We ran rev-vdW-DF2 on the reaction Ti(CH3NCH2)(N(CH3)2)2(Cp)* → Ti(N(CH3)2)2(Cp)* + CH3NCH2* on Si/Ti-terminated C54-TiSi2(131) (axes a < b < c) (remark: the barrier may be too low, as DFT didn't follow the whole path; an earlier saddle may be higher) and found that its r(Ti···N) of the scissile bond in the transition structure is 3.62 Å, its imaginary frequency of the transition state (magnitude, rigid slab) is 54 cm-1, its net charge on the adsorbate at the saddle point (Bader partitioning) is -1.27 e and its zero-point energy contribution to the forward activation barrier is -0.02 eV.